DFT results

compound, case, method, remark, I_IR per cell (E ⊥ surface) [km/mol]
hydroxylated (101) face of α-cristobalite SiO2 with 4.9 OH nm⁻² present as single silanols, "band of the Si-O stretch of O bonded to Hf and Si (mixed with the Hf-O stretch of O bonded to Hf and Si; one mode per cell) at the reacting site before the step O-HfCl3* + H2Se → O-HfCl2(SeH)* + HCl (earlier: HfCl4 binds at O-H and loses Cl as HCl), simulation cell of 1.6 nm²", GGA-PBEsol, not checked against measurements, 330